Q: What does DFT (PBEsol) give for C substituting for N (site 5 of 8) in W2Mo5CrN8 (P3m1) (12.5% C)?
A: The density of states within about 0.4 eV of the Fermi level is 0.436 states/eV per atom.

Task: estimate the PET-OMat-S (machine-learned potential) result for Sn<sub>7</sub>Si<sub>5</sub> (Cm, No. 8).
Answer: bulk modulus 42 GPa

Task: estimate the r2SCAN meta-GGA result for Bi<sub>3</sub>Te<sub>2</sub>Se<sub>2</sub> (C2/m, No. 12).
Answer: bulk modulus 28 GPa

Task: estimate the MS-PBEl result for the (110) surface plane of Mg<sub>2</sub>PdBi (P4/mmm, No. 123) (7.0 Å thick layer).
Answer: work function 3.87 eV